{"formula": "CoGeMo", "sg": "Pnma", "xc": "DFT-PBEsol", "mean atomic volume [Å³/atom]": 13.0}
{"formula": "ordered CdSe0.5S0.5", "sg": "P-4m2", "xc": "DFT-r2SCAN", "mean atomic volume [Å³/atom]": 27.2}
{"formula": "Hg2In3Li3S5Se3", "sg": "P1", "xc": "DFT-r2SCAN", "mean atomic volume [Å³/atom]": 24.8}
{"formula": "Al3Cu2RhZr3", "sg": "P-62m", "xc": "DFT-r2SCAN", "mean atomic volume [Å³/atom]": 16.8}